Simulation summary

Q: What does transition-state theory on HSE06-D3(BJ)//r2SCAN+rVV10 give for the reaction O-H* + GaCl3 → O-GaCl2* + HCl at a full inhibitor layer of aniline (bound by aniline + OH* → C6H6N* + H2O; 4.2 per nm²) on a-HfO2 with a surface OH coverage of 6.7 per nm² (10 Pa gas pressure, 1.19 nm² cell) (remark: not checked against measurements; one patch of a glass that a learned potential made; with estimated vibrations)?
A: The log10(net TOF / s⁻¹) at 150 °C, without competing reactions is -8.2, the log10(net TOF / s⁻¹) at 250 °C, without competing reactions is -6.8 and the log10(net TOF / s⁻¹) at 350 °C, without competing reactions is -5.9.

Q: What does transition-state theory on optB88-vdW//r2SCAN+rVV10 give for the reaction Mo(cht)(CO)3 → Mo(cht)(CO)2* + CO* (Mo(cht)(CO)3 = tricarbonyl(cycloheptatriene)molybdenum) at a full inhibitor layer of butanethiol (bound by BuSH → C4H9S* + ½ H2; 6.1 per nm²) on clean (110) facet of W (10 Pa gas pressure, 1.48 nm² cell) (remark: not checked against measurements; from a constrained structure, not a true saddle; its electronic state is in doubt; the final products' energy is unknown; the inhibitors move aside, over an unknown barrier; with estimated vibrations)?
A: The log10(net TOF / s⁻¹) at 150 °C, without competing reactions is -92.6, the log10(net TOF / s⁻¹) at 250 °C, without competing reactions is -75.8 and the log10(net TOF / s⁻¹) at 350 °C, without competing reactions is -64.3.

Q: What does transition-state theory on optB88-vdW//r2SCAN+rVV10 give for the reaction TiI4 → TiI3* + I* at a full inhibitor layer of aniline (bound by aniline → C6H6N* + ½ H2; 5.4 per nm²) on clean (111) facet of Cu (10 Pa gas pressure, 1.48 nm² cell) (remark: not checked against measurements; from a constrained structure, not a true saddle; its electronic state is in doubt; the final products' energy is unknown; with estimated vibrations)?
A: The log10(net TOF / s⁻¹) at 250 °C, without competing reactions is -36.3, the log10(net TOF / s⁻¹) at 400 °C, without competing reactions is -28.4 and the log10(net TOF / s⁻¹) at 550 °C, without competing reactions is -23.3.

Task: estimate the transition-state theory on r2SCAN+rVV10 result for the reaction O-H* + Ru(tmm)(CO)3 → O-Ru(CO)3(tmm·H)* (Ru(tmm)(CO)3 = tricarbonyl(trimethylenemethane)ruthenium) at a full inhibitor layer of phenylphosphonic acid (bound by PhPO3H2 + OH* → PC6H6O3* + H2O; 3.4 per nm²), less one molecule per cell, on a-SiO2 with a surface OH coverage of 4.1 per nm² (10 Pa gas pressure, 1.45 nm² cell) (remark: not checked against measurements; one patch of a glass that a learned potential made; the product can fall back, so it assumes a further step that takes 1 s; the slab has a lower form; with estimated vibrations).
Answer: log10(net TOF / s⁻¹) at 150 °C, without competing reactions -15.2, log10(net TOF / s⁻¹) at 250 °C, without competing reactions -15.0 and log10(net TOF / s⁻¹) at 350 °C, without competing reactions -14.9